Calculated properties

transition-state theory on optB88-vdW//r²SCAN+rVV10 gives the reaction C3H9OSi* + H* → C3H10OSi at a full inhibitor layer of (dimethylamino)trimethylsilane (bound by SiMe3(NMe2) + H* → SiC3H9* + C2H7N; 3.1 per nm²) on monoclinic HfO₂(1̄11) hydroxylated to 2.3 OH/nm² at terminal sites and 2.3 OH/nm² at bridging sites (1.31 nm² supercell) (remark: r2SCAN+rVV10 missed its lab check on layers' densities and losses; a lower path may exist) a Arrhenius activation energy of the forward reaction (250 °C) of 0.81 eV, a log10 of the rate constant of the forward reaction in s⁻¹ (250 °C) of 5.6 and a log10 of the reverse rate constant in s⁻¹ (250 °C) of 10.7.
optB88-vdW//r²SCAN+rVV10 predicts that bis(cyclopentadienyl)nickel adsorbed on a full inhibitor layer of butanethiol (bound by BuSH → C4H9S* + ½ H2; 5.6 per nm²) on clean TiN(100) surface (1.78 nm² supercell) (remark: not checked against measurements; the reference layer relaxed to a lower form) has a molecular adsorption energy (negative if bound) of -0.54 eV.
HSE06-D3(BJ)//r²SCAN+rVV10 gives SiHCl3 adsorbed on 2×1-reconstructed Ge(100) with both atoms of each dimer terminated by one H apiece (1.28 nm² supercell) (remark: not checked against measurements) a molecular adsorption energy (negative if bound) of -0.47 eV.
transition-state theory on optB88-vdW//r²SCAN+rVV10 gives the reaction N-H* + Ru(dmbd)(CO)3 → N-Ru(CO)3(dmbd·H)* (Ru(dmbd)(CO)3 = tricarbonyl(2,3-dimethylbutadiene)ruthenium) on non-crystalline Si₃N₄ with areal densities of 4.3 F and 4.3 NH per square nanometre (1.16 nm² slab cell, gas phase at 10 Pa) (remark: r2SCAN+rVV10 missed its lab check on sticking probabilities; its edge-sharing tetrahedra may be unusually reactive; one patch of a glass that a learned potential made; the slab has a lower form; with estimated vibrations) a log10 of the rate constant of the reaction from the adsorbed state in s⁻¹ (250 °C) of -5.7.
transition-state theory on r²SCAN+rVV10 predicts that tris(tert-butoxy)(hydroxy)silane adsorbed on a full inhibitor layer of (dimethylamino)trimethylsilane (bound by SiMe3(NMe2) → SiC5H14N* + ½ H2; 1.9 per nm²), less one molecule per cell, on clean Ru(0001) (1.57 nm² slab cell, gas phase at 10 Pa) (remark: not checked against measurements; with estimated vibrations) has a log10 of the equilibrium fractional coverage by the intact molecule, ignoring reactions (250 °C) of -5.4.
transition-state theory on r²SCAN+rVV10 predicts that the reaction Hf(MeCp)2Me2 → Hf(MeCp)Me2* + MeCp* (Hf(MeCp)2Me2 = dimethylbis(methylcyclopentadienyl)hafnium) at a full inhibitor layer of acetylacetone (enol) (bound by Hacac → C5H7O2* + ½ H2; 2.7 per nm²) on clean W(110) (1.48 nm² slab cell, gas phase at 10 Pa) (remark: not checked against measurements; from a constrained structure, not a true saddle; the inhibitors move aside, over an unknown barrier; with estimated vibrations) has a log10 of the prefactor of the reaction from the adsorbed state in s⁻¹ (250 °C) of 11.3 and a log10 of the rate constant of the reaction from the adsorbed state in s⁻¹ (250 °C) of -57.4.
r²SCAN+rVV10 predicts that the reaction Ru(CO)3(tmm·H)* + H2 → RuH(CO)3(tmm·H)* + H* (with that H on an atom that held the fragment) on disordered RuO2 layer on Ru(0001), with 3.8 OH per nm² (a model of ruthenium's native oxide), carrying the product of O-H* + Ru(tmm)(CO)3 → O-Ru(CO)3(tmm·H)* (1.57 nm² supercell) (remark: not checked against measurements; one patch of a glass that a learned potential made; the reference surface relaxed to a lower form) has an activation barrier (from the adsorbed state) of 1.42 eV, a transition-state energy (relative to the separated reactants) of 1.30 eV and a reaction energy (from the separated reactants to the adsorbed products) of 0.42 eV.
r²SCAN+rVV10 predicts that the reaction HfCl4 → HfCl3* + Cl* at a full inhibitor layer of butylphosphonic acid (bound by BuPO3H2 → PC4H10O3* + ½ H2; 5.4 per nm²), less one molecule per cell, on clean Co(0001) (1.47 nm² supercell) (remark: not checked against measurements; the inhibitors move aside, over an unknown barrier) has a reaction energy (from the separated reactants to the adsorbed products) of -1.27 eV.
transition-state theory on optB88-vdW//r²SCAN+rVV10 predicts that the reaction O-H* + RuCpEt(CO)2 → O-Ru(C5H5)(CO)2* + C2H6 (RuCpEt(CO)2 = dicarbonyl(cyclopentadienyl)(ethyl)ruthenium) at a full inhibitor layer of bis(dimethylamino)dimethylsilane (bound by SiMe2(NMe2)2 + H* → SiC4H12N* + C2H7N; 2.1 per nm²), less one molecule per cell, on amorphous SiO₂ with 4.1 OH per 100 Å² of surface (1.45 nm² slab cell, gas phase at 10 Pa) (remark: not checked against measurements; one patch of a glass that a learned potential made; the reference layer relaxed to a lower form; the slab has a lower form; with estimated vibrations) has a log10 of the net rate per site in s⁻¹, ignoring competing reactions (150 °C) of -10.9, a log10 of the net rate per site in s⁻¹, ignoring competing reactions (250 °C) of -9.1 and a log10 of the net rate per site in s⁻¹, ignoring competing reactions (350 °C) of -7.8.
optB88-vdW//r²SCAN+rVV10 predicts that triisobutylaluminium adsorbed on a full inhibitor layer of aniline (bound by aniline → C6H6N* + ½ H2; 2.6 per nm²), less one molecule per cell, on clean Mo(110) (1.54 nm² supercell) (remark: not checked against measurements) has a molecular adsorption energy (negative if bound) of -1.86 eV.
r²SCAN+rVV10 gives the reaction RuO4 → RuO3* + O* on clean Rh(111) (0.99 nm² supercell) (remark: r2SCAN+rVV10's magnetism here may be an artefact) a Ru-O distance at the transition state (a bond that the reaction breaks) of 2.41 Å, a lower bound on the transition state's imaginary frequency of 157 cm-1 and a zero-point correction to the transition-state energy (relative to the separated reactants) of -0.04 eV.
transition-state theory on r²SCAN+rVV10 gives the reaction Co(CO)3(NO) → Co(CO)2(NO)* + CO* at a full inhibitor layer of butanethiol (bound by BuSH → C4H9S* + ½ H2; 6.1 per nm²) on clean Cu(111) (1.48 nm² slab cell, gas phase at 10 Pa) (remark: not checked against measurements; from a constrained structure, not a true saddle; the final products' energy is unknown; the inhibitors move aside, over an unknown barrier; with estimated vibrations) a log10 of the net rate per site in s⁻¹, ignoring competing reactions (150 °C) of -39.4, a log10 of the net rate per site in s⁻¹, ignoring competing reactions (250 °C) of -31.9 and a log10 of the net rate per site in s⁻¹, ignoring competing reactions (350 °C) of -26.8.
transition-state theory on r²SCAN+rVV10 (no better than guessing on published processes) gives the initial uptake of bis(ethylcyclopentadienyl)ruthenium with no inhibitor on uncovered Ru(101̄0) compared with a SiOCH surrogate, methylated amorphous SiO₂ carrying 2.8 Si-bound CH₃ and 1.4 OH per nm² (precursor partial pressure 10 Pa) (remark: this method missed its lab check on sticking probabilities; first steps on ideal surfaces, not a film's selectivity; one patch of a glass that a learned potential made; the limits are for a further step that takes 1 s or no time; the slab may have a lower form; this approach missed its lab check on selectivity; uptake on Ru(10-10) may be too high; uptake on SiOCH may be too high) a lower limit of log10 of the uptake rate on Ru(10-10) over that on SiOCH (150 °C) of 18.8 and a upper limit of log10 of the uptake rate on Ru(10-10) over that on SiOCH (150 °C) of 22.8.
ωB97M-V//r²SCAN+rVV10 gives the reaction [C6H6N]* + HfCl4 → Cl* + [C6H6N]HfCl3 at a full inhibitor layer of aniline (bound by aniline + OH* → C6H6N* + H2O; 3.3 per nm²), less one molecule per cell, on OH-terminated hexagonal La₂O₃(0001) at a coverage of 10.0 OH nm⁻² (1.20 nm² supercell) (remark: not checked against measurements; the slab has a lower form; the surface has many forms, and lower ones may exist) a reaction energy (from the separated reactants to the separated products) of -0.45 eV.
rev-vdW-DF2//r²SCAN+rVV10 gives the reaction [C4H9S]* + HfCl4 → Cl* + [C4H9S]HfCl3 at a full inhibitor layer of butanethiol (bound by BuSH → C4H9S* + ½ H2; 5.7 per nm²), less one molecule per cell, on clean Ir(111) (1.59 nm² supercell) (remark: not checked against measurements; from a constrained structure, not a true saddle; the top may be a constrained point on the way into the layer) a transition-state energy (relative to the separated reactants) of 0.95 eV.
transition-state theory on r²SCAN+rVV10 predicts that the reaction BuSH → SBu* + H* (by S-H scission, on the surface's metal atoms; BuSH = butanethiol) on bare TaN(100) (cubic, distorted) (1.54 nm² slab cell, gas phase at 10 Pa) (remark: this method missed its lab check on sticking probabilities; a structure isn't fully relaxed; the ideal slab's distortion is peculiar to this cell) has a Arrhenius activation energy of the reaction from the adsorbed state (250 °C) of 0.08 eV, a log10 of the prefactor of the reaction from the adsorbed state in s⁻¹ (250 °C) of 13.0, a log10 of the rate constant of the reaction from the adsorbed state in s⁻¹ (250 °C) of 12.2 and a log10 of the reaction probability per collision (250 °C) of 0.0.
HSE06-D3(BJ)//r²SCAN+rVV10 gives the reaction Si-H* + MoCl5 → Si-Cl* + MoHCl4 on (OH + H)/Si(100)-(2×1) (1 OH and 1 H per dimer, all OH on the same side of the row) (1.18 nm² supercell) (remark: r2SCAN+rVV10 missed its lab check on barriers; a lower path may exist) a transition-state energy (relative to the separated reactants) of -0.53 eV.
transition-state theory on optB88-vdW//r²SCAN+rVV10 predicts that MoO2Cl2 adsorbed on Si0.5Ge0.5(100), with OH on each dimer's Si and H on its Ge, on alternate sides of the row (1.22 nm² cell, gas at 10 Pa) (remark: not checked against measurements; a lower, reacted state exists; one random arrangement of the alloy) has a log10 of the equilibrium fractional coverage by the intact molecule, ignoring reactions (250 °C) of -5.6.
r²SCAN+rVV10 gives tricarbonyl(trimethylenemethane)ruthenium adsorbed on a full inhibitor layer of butylphosphonic acid (bound by BuPO3H2 → PC4H10O3* + H*; 2.8 per nm²), less one molecule per cell, on native cobalt oxide, modelled as wurtzite CoO(0001) with 5.7 bridging OH/nm² (1.40 nm² supercell) (remark: not checked against measurements) a molecular adsorption energy (negative if bound) of -0.97 eV.
transition-state theory on optB88-vdW//r²SCAN+rVV10 predicts that tricarbonyl(trimethylenemethane)ruthenium adsorbed on bare NiAl(110) (0.92 nm² cell, gas at 10 Pa) (remark: not checked against measurements; the adsorbed molecule has a nearly broken bond) has a log10 of the equilibrium fractional coverage by the intact molecule, ignoring reactions (250 °C) of -5.0.